Si(111) with a monolayer of H (one on each outermost Si atom), etch step (*Si)3Si(NH2) + H2O(g) → (*Si)2Si(NH2)(OH) + *SiH (H2O breaking the Si-Si back bond), 1.15 nm² cell; transition-state theory on HSE06-D3(BJ)//r²SCAN+rVV10 with a ωB97M-V cluster correction (remark: r2SCAN+rVV10 missed its lab check on barriers); log10 of the rate of passage through the TS in s⁻¹ per free site from the gas-phase reactant at 1 Torr and 25 °C -27.7; log10 of the rate of passage through the TS in s⁻¹ per free site from the gas-phase reactant at 1 Torr and 250 °C -15.1; log10 of the rate of passage through the TS in s⁻¹ per free site from the gas-phase reactant at 1 Torr and 600 °C -8.3; log₁₀[k(25 °C)/s⁻¹] for reaction from the adsorbed complex -21.8; log₁₀[k(250 °C)/s⁻¹] for reaction from the adsorbed complex -7.9
α-cristobalite SiO2(101) with a single-silanol density of 4.9 nm⁻², reaction O-H* + SiH3(NSi2H6) → O-SiH2(NSi2H6)* + H2 (first ligand exchange), 1.63 nm² cell; transition-state theory on rev-vdW-DF2//r²SCAN+rVV10 (remark: r2SCAN+rVV10 missed its lab check on barriers); lg(r/s⁻¹) per vacant site for reaction from the gas phase at 100 °C and 1 Torr -13.1; lg(r/s⁻¹) per vacant site for reaction from the gas phase at 200 °C and 1 Torr -10.4; lg(r/s⁻¹) per vacant site for reaction from the gas phase at 300 °C and 1 Torr -8.7; lg(r/s⁻¹) per vacant site for reaction from the gas phase at 400 °C and 1 Torr -7.4; log10(kf/s⁻¹) at 100 °C starting from the adsorbed pre-reaction complex -7.6; log10(kf/s⁻¹) at 200 °C starting from the adsorbed pre-reaction complex -3.6